Calculated properties

crystal	system	functional	remark	initial-state O 1s binding-energy shift (relative to its element's mean in the defect-free film) [eV]	initial-state O 1s binding-energy shift (relative to the same atom without the defect) [eV]
amorphous InGaZnO4 generated with a cooling rate of 3 K/ps	O atom (bonded to 2 Ga and 1 Zn; 2.77 Å from the defect) at an O vacancy holding one H (charge +1; as H on metal; the missing O was bonded to 3 In and 1 Zn; nearest metals Zn at 2.0 Å, In at 2.0 Å, In at 2.7 Å, In at 3.1 Å and Ga at 3.3 Å)	r2SCAN meta-GGA	not checked against measurements; a learned potential made the glass; without the cell's charged background, about 0.2 eV higher per unit of positive charge; with the core hole its sign may differ	0.09	0.07